| Crystal | System | Theory | Remark | Shortest H(adsorbate)-F(surface) bond length [Å] |
|---|---|---|---|---|
| atomic H adsorbed on fluorinated rutile GeO2(110), with 5.6 terminal F and 5.6 bridging F per nm² | θ = 0.93 nm⁻² | r²SCAN+rVV10 | a self-trapped state could be lower; the gap nearly closes, so it's sensitive to the cell and method | 1.03 |